Computed values

formula; symmetry; theory; remark; E_f [eV per atom]
In4AlN2Sb3; R3m; DFT (PBE); -; 0.27
YAgTe₂; P-42₁m; r²SCAN+rVV10; doubtful: it includes the strain energy of another functional's geometry; -1.08